{"formula": "CoCuO₃", "sg": "R-3, no. 148", "xc": "r²SCAN+U", "F_vib including zero-point energy at 50 K [meV/atom]": 78, "F_vib including zero-point energy at 100 K [meV/atom]": 77, "F_vib including zero-point energy at 200 K [meV/atom]": 72, "F_vib including zero-point energy at 298 K [meV/atom]": 61, "F_vib including zero-point energy at 600 K [meV/atom]": -6, "F_vib including zero-point energy at 1000 K [meV/atom]": -151}
{"formula": "AsKO₂", "sg": "Pbcm, no. 57", "xc": "r²SCAN", "F_vib including zero-point energy at 50 K [meV/atom]": 53, "F_vib including zero-point energy at 100 K [meV/atom]": 50, "F_vib including zero-point energy at 200 K [meV/atom]": 35, "F_vib including zero-point energy at 298 K [meV/atom]": 10, "F_vib including zero-point energy at 600 K [meV/atom]": -102, "F_vib including zero-point energy at 1000 K [meV/atom]": -308}
{"formula": "CoLi₂O₈W₂", "sg": "P-1, no. 2", "xc": "r²SCAN+U", "F_vib including zero-point energy at 50 K [meV/atom]": 73, "F_vib including zero-point energy at 100 K [meV/atom]": 72, "F_vib including zero-point energy at 200 K [meV/atom]": 64, "F_vib including zero-point energy at 298 K [meV/atom]": 49, "F_vib including zero-point energy at 600 K [meV/atom]": -31, "F_vib including zero-point energy at 1000 K [meV/atom]": -192}
{"formula": "In₂S₃Si", "sg": "P-1, no. 2", "xc": "r²SCAN+rVV10", "F_vib including zero-point energy at 50 K [meV/atom]": 34, "F_vib including zero-point energy at 100 K [meV/atom]": 27, "F_vib including zero-point energy at 200 K [meV/atom]": 2, "F_vib including zero-point energy at 298 K [meV/atom]": -33, "F_vib including zero-point energy at 600 K [meV/atom]": -183, "F_vib including zero-point energy at 1000 K [meV/atom]": -439}
{"formula": "As₂Ba₂Mn", "sg": "Ibam, no. 72", "xc": "r²SCAN+rVV10", "F_vib including zero-point energy at 50 K [meV/atom]": 21, "F_vib including zero-point energy at 100 K [meV/atom]": 14, "F_vib including zero-point energy at 200 K [meV/atom]": -13, "F_vib including zero-point energy at 298 K [meV/atom]": -51, "F_vib including zero-point energy at 600 K [meV/atom]": -213, "F_vib including zero-point energy at 1000 K [meV/atom]": -488}
{"formula": "LiNbO3-type MgO₃Ti", "sg": "R3c, no. 161", "xc": "r²SCAN", "F_vib including zero-point energy at 50 K [meV/atom]": 75, "F_vib including zero-point energy at 100 K [meV/atom]": 74, "F_vib including zero-point energy at 200 K [meV/atom]": 69, "F_vib including zero-point energy at 298 K [meV/atom]": 57, "F_vib including zero-point energy at 600 K [meV/atom]": -14, "F_vib including zero-point energy at 1000 K [meV/atom]": -162}
{"formula": "CaGe", "sg": "Cmcm", "xc": "r²SCAN", "F_vib including zero-point energy at 50 K [meV/atom]": 28, "F_vib including zero-point energy at 100 K [meV/atom]": 24, "F_vib including zero-point energy at 200 K [meV/atom]": 5, "F_vib including zero-point energy at 298 K [meV/atom]": -26, "F_vib including zero-point energy at 600 K [meV/atom]": -163, "F_vib including zero-point energy at 1000 K [meV/atom]": -404}
{"formula": "AgO₆RuSr₂", "sg": "R3, no. 146", "xc": "r²SCAN", "F_vib including zero-point energy at 50 K [meV/atom]": 50, "F_vib including zero-point energy at 100 K [meV/atom]": 47, "F_vib including zero-point energy at 200 K [meV/atom]": 33, "F_vib including zero-point energy at 298 K [meV/atom]": 10, "F_vib including zero-point energy at 600 K [meV/atom]": -99, "F_vib including zero-point energy at 1000 K [meV/atom]": -302}